Simulation summary

* Mg2ZnBe3As3H3 (#146): DFT (PBEsol) (remark: doubtful: the cell and its end members may not have kept one structure) E_mix (ref. MgBeAsH and ZnBeAsH, both P3m1) 10.43 meV atom⁻¹